| compound | space group | theory | mean interatomic distance between potassium and its 8 nearest neighbouring atoms [angstrom] |
|---|---|---|---|
| Na3KC4N4 | Fmm2 | r²SCAN | 2.905 |